First-principles data

formula & symmetry & system & functional & remark & result \\
\hline
RbInP (rubidium indium phosphide) & C2/m & (010) facet, 6.2 Å thin film & optB88-vdW & - & electron affinity 2.69 eV \\
MgSnAt4 & C2/m & sheet, 2 layers & MGGAC & - & electron affinity 3.16 eV \\
Cs3CuF6 & P-1 & - & DFT-LDA & - & highest spin moment of any atom 0.000 μB \\
Pb$_{6}$SSe$_{2}$Te$_{3}$ & P3m1 & gallium substituting for lead (Ga$_{Pb}$) (site 1 of 6), 1 out of 18 & r²SCAN+rVV10 & doubtful: a missing or small moment may come from starting with too little spin, or none & substitution energy 1.32 eV \\
intermetallic TiPdZn$_{2}$ & F-43m & silver substituting for palladium (Ag$_{Pd}$), 1 out of 8 & DFT (r2SCAN) & - & density of states N(E) averaged over approximately E$_{F}$ ± 0.4 eV 0.414 states/eV per atom \\
HfBaAs$_{2}$O$_{8}$ & C2/m & - & MACE-MPA-0 (machine-learned potential) & - & VRH shear modulus G 32.56 GPa; VRH Young's modulus 80.89 GPa; maximum zone-centre vibrational frequency of the computational cell 904.4 cm^-1; ν (Hill average) 0.242; longitudinal wave speed c$_{L}$ in a polycrystal 4.413 km/s; transverse acoustic velocity v$_{T}$ in polycrystalline form 2.574 km/s \\
Bi$_{4}$Sb$_{2}$S$_{2}$Te$_{7}$ & P1 & germanium substituting for bismuth (Ge$_{Bi}$) (site 3 of 4), 1 out of 8 & HSE06+D3(BJ) & - & theoretical E$_{LUMO}$ − E$_{HOMO}$ 0.000 eV \\
Zr$_{4}$Ru$_{7}$Si$_{6}$ (zirconium ruthenium silicide) & Im-3m & hafnium substituting for zirconium (Hf$_{Zr}$), 1 out of 8 & DFT (PBEsol) & - & substitution energy 0.08 eV \\
intermetallic NiPd$_{3}$Al$_{4}$Pb$_{4}$ & P-43m & - & EAM (force field) & - & atomic volume 23.1 Å³/atom \\
MnPt3Al2 & P4/mmm & Ni substituting for Pt (next to 8 Al and 4 Pt), 1 in 12 & DFT (r2SCAN) & - & substitution energy 0.69 eV \\
δ-Pd2Al3 & P-3m1 & - & optPBE-vdW & - & atomic volume 16.4 Å³/atom \\
Ta$_{2}$NbVS$_{10}$ (tantalum niobium vanadium sulfide) & Pm & - & rVV10 & - & atomic volume 27.4 Å³/atom \\